Calculated properties

Q: What does r²SCAN give for MoNdO8Re (space group P2_1/c)?
A: The EFG Vzz (Mo) is -1.43 ×10²¹ V/m², the asymmetry parameter of the electric field gradient at Mo is 0.22, the unsigned quadrupole coupling constant (QCC) of Mo is 0.758 MHz, the highest nuclear quadrupole resonance frequency of molybdenum is 0.225 MHz, the EFG Vzz (Re) is -2.11 ×10²¹ V/m² and the asymmetry parameter of the electric field gradient at Re is 0.38.